When substitutional Al adjacent to interstitial Cu (Al_Si–Cu_i) in elemental silicon (Si) (defect charge 0, point group C3v) is calculated with RPBE at r2SCAN's lattice, the bond length Al-Si (the shortest at the defect, 64-site cell, one k-point) is 2.357 Å.